At the r2SCAN meta-GGA level, tetragonal ThRu2Si2 in I4/mmm shows a shear modulus of elasticity of 97 GPa and a tensile modulus of 245 GPa. According to DFT (PBEsol), hexagonal TmMg7B16 in P6/mmm has a shear modulus of elasticity of 122 GPa and a tensile modulus of 291 GPa. According to r2SCAN meta-GGA, orthorhombic Pd2AgAs6 in Pca21 has a shear modulus of elasticity of 46 GPa and a tensile modulus of 119 GPa. At the r2SCAN meta-GGA level, LaPbGe in Cmcm shows a shear modulus of elasticity of 28 GPa and a tensile modulus of 73 GPa.